DFT results

[DFT-r2SCAN] HfSc5Au8 intermetallic in Cmmm: formation energy referenced to the I4/mmm phases of Sc3Au4 and Hf3Au4 = 25.67 meV atom⁻¹